Simulation summary

With r²SCAN, we obtain for rock-salt VH (Fm-3m) a heat of formation of -0.19 eV per atom.
With r²SCAN, we obtain for Mg2BeN2 (magnesium beryllium nitride) (R-3m, #166) a heat of formation of -0.97 eV per atom.